ZrNbPd₂Si₄ in Pm was studied in PBEsol, where its mean distance from the Nb site to its 7 nearest neighbours equals 2.620 Å.